CdCu2SiSe4 [Pmn21]; HSE06+D3; formation energy -0.48 eV/atom
Al3AgAs2Te2 [Fmm2]; r2SCAN; formation energy -0.44 eV/atom
SnSr3Li [Cmcm]; r²SCAN+rVV10; formation energy -0.40 eV/atom
Pt7AgSb2 [I4/mmm]; r2SCAN; formation energy -0.20 eV/atom
Ta2Cr3Si [P63/mmc]; r²SCAN+rVV10; formation energy -0.30 eV/atom
ZrMnFe [Amm2]; r2SCAN; formation energy -0.14 eV/atom
GaS2 [P-1]; r2SCAN; formation energy -0.56 eV/atom
InYBa2Te5 [Cmc21]; r²SCAN+rVV10; formation energy -1.57 eV/atom
Sc3CAs [Cmcm]; r²SCAN+rVV10; formation energy -1.04 eV/atom
ZnSr2SbP [Cmc21]; r2SCAN; formation energy -1.07 eV/atom
gamma-Bi2Pt; rev-vdW-DF2; formation energy -0.20 eV/atom
Ag7Al3 [Amm2]; r2SCAN; formation energy -0.04 eV/atom